Calculated properties

Formula	Case	Method	Remark	Result
Al at the Σ5 symmetric tilt grain boundary with [001] tilt axis and (310) GB plane in bcc W	one solute atom per 0.79 nm²	r2SCAN meta-GGA	only its sign was checked against measurements	Rice-Wang change in the work of separation per solute atom (negative if embrittling) (solute at its most stable site on either fracture surface) -1.62 eV; change in the work of separation per area (solute at its most stable site on either fracture surface) -0.33 J/m²
O vacancy near the SiO₂/Si₀.₇₅Ge₀.₂₅(001) interface, with Si₀.₇₅Ge₀.₂₅ strained to Si	4.2 Å into the amorphous SiO2 from interface 1, at a site bonded to 2 Si, Fermi level at the VBM of Si0.75Ge0.25, against O2 molecules	HSE06 hybrid DFT	one site in one model; not checked against measurements	formation energy (charge 0) 5.37 eV
α-cristobalite SiO2(101) with 4.9 single silanols per nm²	reaction O-AlEt2* + O3 → O-AlEt(OOOEt)* (oxidant's insertion; following O-H* + AlEt3 → O-AlEt2* + C2H6; the grafted Al is bonded to one O and one OH of the surface), 1.63 nm² cell	HSE06-D3(BJ)//r²SCAN+rVV10	not checked against measurements; an electron probably moves on adsorption; the surface has already gained unpaired spins	adsorption energy before reaction (negative if bound) -1.24 eV
ZnF₂(110) with an extra ZnF₂ formula unit	ligand transfer F* + Sn(acac)2 → acac* + SnF(acac), which hands acac to the added Zn atom (originally bonded to 5 F), 1.65 nm² cell	RPBE//r²SCAN+rVV10	r2SCAN+rVV10 missed its lab check on barriers; a higher saddle may lie on the way; a lower path may exist; a more strongly bound state lies off this path; the saddle covers only a later part of the step	overall barrier (largest rise from any state to a later one, desorption included) 0.35 eV
pristine tantalum (110) substrate	C atom (bonded to O and 2 C, and to 2 Ta of the surface) of intact adsorbed acetylacetone (enol), coverage 0.81 per nm²	PBEsol ΔSCF on r²SCAN+rVV10 geometries	not checked against measurements	core-level C 1s binding-energy shift (relative to C bonded to O and 2 C in gaseous Hacac, 1.25, 1.43 and 1.50 Å from its heavy neighbours, after adding the adsorbate-free surface's work function) -2.03 eV
hydroxylated (010) surface of β-Ga₂O₃ with OH densities of 5.8 nm⁻² (terminal) and 5.8 nm⁻² (bridging)	Cl atom (in Cl3Ti; bonded to Ti; one of 2 alike) of the adsorbed product of the step O-H* + TiCl4 → O-TiCl3* + HCl, coverage 0.73 per nm²	HSE06 ΔSCF on r²SCAN+rVV10 geometries	not checked against measurements; the product may have lower forms	core-level Cl 2p3/2 binding-energy shift (relative to Cl bonded to Ti in gaseous TiCl4) -2.41 eV
gaseous GaCp	name: (cyclopentadienyl)gallium	binary-encounter-Bethe (BEB) theory on G0W0 levels//ωB97X-D3(BJ)	not checked against measurements	total electron-impact ionization cross section at 10 eV 0.597 Å²; total electron-impact ionization cross section at 12 eV 1.73 Å²; total electron-impact ionization cross section at 15 eV 3.57 Å²; total electron-impact ionization cross section at 20 eV 6.87 Å²; total electron-impact ionization cross section at 30 eV 11.4 Å²; total electron-impact ionization cross section at 50 eV 15.0 Å²
the aqueous cleavage of the Si-O bond of Si(OH)F2-OSiH3 (a cluster model of SiO2) by OH⁻	4 further explicit waters, etchant at 1 mol/L, associative path	DLPNO-CCSD(T)/CBS//B3LYP-D4 plus ωB97M-V/SMD solvation	this method missed its lab check	Gibbs energy of the reactant complex relative to the separated reactants (25 °C) -41.3 kJ/mol; Gibbs energy of the first transition state relative to the separated reactants (Si-O forms and H transfer, 25 °C) 24.1 kJ/mol; Gibbs energy of the first intermediate relative to the separated reactants (adduct, 25 °C) 22.3 kJ/mol; Gibbs energy of the second intermediate relative to the separated reactants (adduct, 25 °C) -52.1 kJ/mol; Gibbs energy of the third transition state relative to the separated reactants (Si-O breaks, 25 °C) 10.7 kJ/mol; Gibbs energy of the product complex relative to the separated reactants (25 °C) -29.0 kJ/mol